DFT results

TiGeSi₂O₈ [P3m1] / r2SCAN meta-GGA (remark: doubtful) / mh* (harmonic average over directions): 1.900 m_0
ZrP2S6 [Fdd2] / r2SCAN meta-GGA / mh* (harmonic average over directions): 1.594 m_0
ordered Mg₀.₅Zn₀.₅GeO₃ [R3] / r2SCAN meta-GGA / mh* (harmonic average over directions): 2.279 m_0 / modulus of rigidity (Hill average): 88.56 GPa / modulus of elasticity (Hill average): 229.8 GPa / elastic constant C11: 380.8 GPa / elastic constant C12: 155.4 GPa
GaAlInP₃ [P3m1] / WC / mh* (harmonic average over directions): 0.247 m_0